{"formula": "pristine TiN(100)", "case": "reaction [C2H5O]* + HfCl4 → Cl* + [C2H5O]HfCl3 at a full inhibitor layer of ethanol (bound by EtOH → C2H5O* + ½ H2; 6.7 per nm²), A = 1.78 nm², P = 10 Pa", "xc": "transition-state theory on r2SCAN+rVV10", "remark": "not checked against measurements; from a constrained structure, not a true saddle; in the adsorbed product the ligand only bridges to the surface; the constraint may raise the top; with estimated vibrations", "log10(r_net / s⁻¹) per site at 150 °C, competing reactions neglected": -16.2, "log10(r_net / s⁻¹) per site at 250 °C, competing reactions neglected": -13.3, "log10(r_net / s⁻¹) per site at 350 °C, competing reactions neglected": -11.3}
{"formula": "amorphous HfO2 film surface with an areal OH density of 6.7/nm²", "case": "reaction O-H* + MoCl5 → O-MoCl4* + HCl at a full inhibitor layer of acetylacetone (enol) (bound by Hacac + OH* → C5H7O2* + H2O; 3.3 per nm²), in-plane cell area 1.19 nm²", "xc": "rev-vdW-DF2//r2SCAN+rVV10", "remark": "not checked against measurements; a product has no bond to the surface, and might desorb; a surface atom is drawn up, over an unknown barrier; one patch of a glass that a learned potential made", "ΔE, separated reactants → adsorbed products [eV]": -1.01, "ΔEr for non-interacting reactants going to non-interacting products [eV]": -0.89}
{"formula": "Ru(0001) surface covered by a quarter monolayer of oxygen on hcp sites in a (2×2) pattern", "case": "reaction O-[C3H9Si]* + Hf(NMe2)4 → O-Hf(NMe2)3* + [C3H9Si]NMe2 (Hf(NMe2)4 = tetrakis(dimethylamido)hafnium) at a full inhibitor layer of (dimethylamino)trimethylsilane (bound by SiMe3(NMe2) → SiC3H9* + C2H6N*; 1.1 per nm²), in-plane cell area 1.76 nm²", "xc": "rev-vdW-DF2//r2SCAN+rVV10", "remark": "not checked against measurements; a higher saddle may lie on the way; an unconfirmed saddle", "ΔE‡ relative to the separated reactants [eV]": 0.03, "activation energy Ea referenced to the adsorbed state [eV]": 0.88}
{"formula": "amorphous SiO2 film surface with an areal OH density of 4.1/nm²", "case": "dicobalt hexacarbonyl tert-butylacetylene adsorbed on a full inhibitor layer of (dimethylamino)trimethylsilane (bound by SiMe3(NMe2) + H* → SiC3H9* + C2H7N; 2.8 per nm²), less one molecule per cell,, A = 1.45 nm², P = 10 Pa", "xc": "transition-state theory on ωB97M-V//r2SCAN+rVV10", "remark": "not checked against measurements; its electronic state is in doubt; one patch of a glass that a learned potential made; the slab has a lower form; with estimated vibrations", "lg θeq for molecular adsorption at 250 °C, with no reactions considered": -6.9}
{"formula": "bare Cu(111)", "case": "reaction Ru(PhEt)(Et-chd) → Ru(PhEt)* + Et-chd* (Ru(PhEt)(Et-chd) = (1-ethyl-1,4-cyclohexadiene)(ethylbenzene)ruthenium) at a full inhibitor layer of acetic acid (bound by AcOH → C2H3O2* + ½ H2; 6.7 per nm²), 1.48 nm² cell, gas at 10 Pa", "xc": "transition-state theory on rev-vdW-DF2//r2SCAN+rVV10", "remark": "not checked against measurements; a surface atom is drawn up, over an unknown barrier; from a constrained structure, not a true saddle; the final products' energy is unknown; with estimated vibrations", "log10(r_net / s⁻¹) per site at 150 °C, competing reactions neglected": -26.5, "log10(r_net / s⁻¹) per site at 250 °C, competing reactions neglected": -21.3, "log10(r_net / s⁻¹) per site at 350 °C, competing reactions neglected": -17.8}
{"formula": "W (110), bare", "case": "reaction [C2H5O]* + Ru(tmm)(CO)3 → [C2H5O]Ru(tmm)(CO)2* + CO (Ru(tmm)(CO)3 = tricarbonyl(trimethylenemethane)ruthenium) at a full inhibitor layer of ethanol (bound by EtOH → C2H5O* + ½ H2; 6.7 per nm²), A = 1.48 nm², P = 10 Pa", "xc": "transition-state theory on rev-vdW-DF2//r2SCAN+rVV10", "remark": "not checked against measurements; from a constrained structure, not a true saddle; the final products' energy is unknown; with estimated vibrations", "log10(r_net / s⁻¹) per site at 150 °C, competing reactions neglected": -63.0, "log10(r_net / s⁻¹) per site at 250 °C, competing reactions neglected": -51.7, "log10(r_net / s⁻¹) per site at 350 °C, competing reactions neglected": -43.9}